Calculated properties

compound & space group & system & measured & functional & remark & result \\
\hline
cubic Nb$_{3}$Ag intermetallic & Pm$\bar{3}$m & with the lattice vectors of Zr$_{3}$Ag & - & r2SCAN & - & density of electronic states g(E) within roughly 0.2 eV on either side of the Fermi level 1.611 states/eV per atom; ⟨v$_{F}$⟩ 2.993 10⁵ m/s \\
trigonal ordered WSe$_{0.5}$Te$_{1.5}$ & P$\bar{3}$m1 & - & - & PBE0@PBE & - & calculated band gap 1.60 eV \\
NiRu & Pm-3m & at 1.5 GPa & - & PBEsol+SOC & - & density of electronic states g(E) within roughly 0.2 eV on either side of the Fermi level 1.144 states/eV per atom; ⟨v$_{F}$⟩ 4.063 10⁵ m/s \\
cubic ordered KMg$_{0.5}$Zn$_{0.5}$H$_{3}$ & Fm$\bar{3}$m & - & - & PET-OMat-S (machine-learned potential) & - & formation energy from the elements -0.17 eV atom⁻¹ \\
tetragonal ordered AlP$_{0.5}$As$_{0.5}$ & P$\bar{4}$m2 & under +4.5% shear between [001] and [110] & - & PBE & without LO-TO splitting & ω$_{max}$(Γ) 431 cm-1 \\
tetragonal ordered Sr$_{0.5}$Ca$_{0.5}$TiO$_{3}$ & I$\bar{4}$2m & ε$_{biax}$ = -3.6% in the (001) plane, all other strains zero & - & r2SCAN & doubtful & average electron effective mass 0.91 m_e \\
monoclinic gallium aluminum antimonide Ga$_{2}$AlSb$_{3}$ & Cm & - & - & AM05 & - & formation energy from the elements -0.12 eV atom⁻¹ \\
cubic ordered AgCl$_{0.5}$Br$_{0.5}$ & Fd$\bar{3}$m & - & - & PBE+D3(BJ) & doubtful: it includes the strain energy of another functional's geometry & formation energy from the elements -0.48 eV atom⁻¹ \\
hexagonal AuCoIn intermetallic & P6$_{3}$/mmc & - & - & PBEsol & - & magnetization M 0.23 μB/atom \\
ScGe2SbS5 & P3m1 & - & - & rVV10 & doubtful & average electron effective mass 0.74 m_e \\
rhombohedral ruthenium niobium nitride Ru$_{2}$NbN$_{2}$ & R3m & - & - & PET-OMAD-S (machine-learned potential) & doubtful: the cell's symmetry or starting geometry may have kept it from a lower structure; without LO-TO splitting & ω$_{max}$(Γ) 484 cm-1 \\
trigonal ordered In$_{0.5}$Ga$_{0.5}$Sb & P3m1 & - & - & PET-MAD-S 1.6 (machine-learned potential) & - & cell volume per atom 32.0 Å3/atom \\
monoclinic ordered InSe$_{0.5}$S$_{0.5}$ & Pm & ordering with Pm symmetry, 61% of pairs unlike & - & PET-MAD-S 1.6+D3(BJ) (machine-learned potential) & - & total energy minus that of the Pm configuration in which 50% of pairs are unlike -1.749 meV/atom \\
orthorhombic hafnium zirconium tantalum oxide Hf$_{2}$ZrTaO$_{8}$ & Pmm2 & -1% biaxial strain parallel to (001) & - & PBE & - & a-axis lattice constant 3.557 Å; unit cell dimension b 3.561 Å; lattice constant c 10.43 Å; crystallographic density D$_{x}$ 9.519 g cm⁻³; avg. NN distance r$_{NN}$ 2.055 Å; minimum first-shell distance around Ta 2.034 Å \\
cubic YPtBi intermetallic & F$\bar{4}$3m & ε_[001] = +1.6%, uniaxial & - & PW91 & - & cell volume per atom 25.8 Å3/atom \\
orthorhombic calcium indium oxide Ca$_{2}$In$_{2}$O$_{5}$ & Ima2 & - & - & r2SCAN & - & formation energy from the elements -2.38 eV atom⁻¹ \\
orthorhombic Ba$_{2}$SrZrTi$_{2}$O$_{9}$ & Cmmm & - & - & vdW-DF & - & cell volume per atom 13.9 Å3/atom \\
cubic MnZn$_{3}$ intermetallic & Pm$\bar{3}$m & - & MnZn3 (α): ordered moment 2.5 μB (for Mn, neutron diffraction) & LDA & not the ground state & density of electronic states g(E) within roughly 0.2 eV on either side of the Fermi level 0.479 states/eV per atom; ⟨v$_{F}$⟩ 3.990 10⁵ m/s; near-E$_{F}$ spin polarization 13.88 %; largest on-site spin moment 1.829 μ_B \\
hexagonal AgAl intermetallic & P$\bar{6}$m2 & -1% biaxial strain parallel to (0001) & - & TPSS & - & density of electronic states g(E) within roughly 0.2 eV on either side of the Fermi level 0.238 states/eV per atom; ⟨v$_{F}$⟩ 9.971 10⁵ m/s; ΔE vs. the undeformed cell 1.631 meV/atom; direction-averaged in-plane stress σ$_{ip}$ (positive for tension) -1.465 GPa \\
tetragonal strontium zirconium tin oxide Sr$_{2}$ZrSnO$_{6}$ & P4/mmm & - & - & LDA & - & crystallographic density D$_{x}$ 5.950 g cm⁻³; avg. NN distance r$_{NN}$ 2.193 Å; a-axis lattice constant 5.734 Å; lattice constant c 4.084 Å; mean distance d$_{avg}$ of the 6 nearest atoms from the Sn site 2.023 Å \\
rutile-type NiF$_{2}$ & - & +3% biaxial strain parallel to (001) & - & PBEsol & doubtful & perpendicular strain ε$_{⊥}$ along the (001) normal -3.285 % \\
SrNi2As2 & P4/nmm & - & - & PBEsol & - & crystallographic density D$_{x}$ 7.015 g cm⁻³; avg. NN distance r$_{NN}$ 2.558 Å; a-axis lattice constant 4.186 Å; lattice constant c 9.585 Å; average Ni-site bond length (first coordination sphere) 2.407 Å \\
tetragonal barium titanium tin oxide Ba$_{3}$Ti$_{2}$SnO$_{9}$ & P4/mmm & at a pressure of 4 GPa & - & rigid-ion Morse (force field) & - & cell volume per atom 12.9 Å3/atom \\
ZrSi2Ge3 & P3m1 & - & - & PBEsol & - & cell volume per atom 23.5 Å3/atom \\